Calculated properties

crystal  system  theory  remark  Rice-Wang strengthening energy per solute atom (positive = strengthening, negative = embrittling), solute in its most stable site on either fracture surface [eV]  change in work of separation per unit area (solute at its most stable site on either fracture surface) [J/m2]
Ta at the (11-22)[1-100] symmetric tilt grain boundary in hcp Ru  one solute atom per 0.95 nm²  r2SCAN  only its sign was checked against measurements; the host has moments that may be an artifact  -0.06  -0.01